Calculated properties

r2SCAN+rVV10, under hydrostatic pressure predicts that TlAuSe₂O₈ [C2/m, No. 12] has a bulk modulus from hydrostatic compression of 31 GPa.
r2SCAN+rVV10, under hydrostatic pressure gives scheelite-type AgTcO4 [I41/a] a bulk modulus from hydrostatic compression of 59 GPa.
r2SCAN+rVV10, under hydrostatic pressure predicts that Ge2ON2 [Cmc21] has a bulk modulus from hydrostatic compression of 80 GPa.